Simulation summary

Task: estimate the GGA-PBEsol result for trigonal In3Al3N2As4 in P3m1, #156.
Answer: lattice constant a 3.856 Å, lattice constant c 19.43 Å, density 4.999 g/cm³ and mean distance to the nearest neighbour 2.285 Å

Task: estimate the rSCAN result for Ta4WN5 in P-6m2.
Answer: formation energy -1.1 eV/atom

Q: What does GGA-PBEsol give for trigonal CaMg2As2 in P-3m1, #164 (+0.8% biaxial strain in the (0001) plane)?
A: The static dielectric constant is 16.

Task: estimate the r2SCAN+rVV10 result for ScMnCo in Amm2 (+1% biaxial strain in the (100) plane).
Answer: net magnetic moment 1.1 μB/atom

Q: What does GFN1-xTB (tight binding) give for rhombohedral GaAl4P4As in R3m, #160?
A: The lowest optical phonon at the zone centre (negative if imaginary) is 48.90 cm⁻¹.

Q: What does GGA-PBE give for hexagonal CaS in P63/mmc, #194?
A: The energy relative to the rocksalt structure is 117.2 meV/atom.

Task: estimate the HSE03 result for tetragonal ZrO2 in P42/nmc, #137.
Answer: theoretical smallest direct gap 5.546 eV
Experiment gives ZrO2 (tetragonal, P42/nmc) a smallest direct gap of 5.87 eV (film, nanostructure, 5 nm layers in Al2O3 nanolaminate, Al2O3 absorption subtracted, optical transmission and reflection).

Task: estimate the WC result for a sheet of WS2.
Answer: ionization energy 5.8 eV

Task: estimate the GGA-PBEsol result for tetragonal V3Fe3Co2 in P-4m2, #115 (+1% biaxial strain in the (001) plane, other dimensions held) (remark: doubtful).
Answer: mean distance to the nearest neighbour 2.447 Å, shortest distance from Fe to its first shell of neighbours 2.437 Å and longest distance from Fe to its first shell of neighbours 2.480 Å

Task: estimate the r2SCAN+D3(BJ) result for tetragonal BaO in P4/nmm, #129 (on the lattice of PbO).
Answer: theoretical band gap 2.9 eV
As measured, unstrained BaO (rocksalt, Fm-3m) has a band gap of 4.0 eV.

Q: What does SevenNet-0 (machine-learned potential) give for trigonal In2Ga3AlP6 in P3m1, #156 (remark: without LO-TO splitting)?
A: The highest zone-center phonon frequency is 384 cm-1.

Task: estimate the GGA-PBEsol result for a 2D sheet of In2GaSc3S9.
Answer: lattice constant a 6.395 Å and mean distance from the Sc site to its 6 nearest neighbours 2.587 Å